Computed values

| compound | space group | system | theory | remark | result |
|---|---|---|---|---|---|
| Na₂ZnSnTe₄ | I-4 | - | HISS+SOC | - | conduction-band effective mass 0.27 m₀ |
| Mg2Te3O | P21 | - | r²SCAN | - | formation enthalpy -1.11 eV per atom |
| V₃S₅Se | P3m1 | - | r²SCAN+D3(BJ) | - | a-axis length 3.195 Å; unit-cell edge length c 18.08 Å; ρ 4.073 g/cm3; average distance from each atom to its closest neighbor 2.366 Å |
| ordered Si₀.₇₅Ge₀.₂₅ | Fm-3m | constrained to the Ga₃Ge lattice | SCAN+rVV10 | doubtful: the k-mesh, or the interpolation on it, may be too coarse | electronic density of states near the Fermi level (within about 0.2 eV) 0.444 states/eV per atom; Fermi velocity averaged over the Fermi surface 14.30 10⁵ m/s |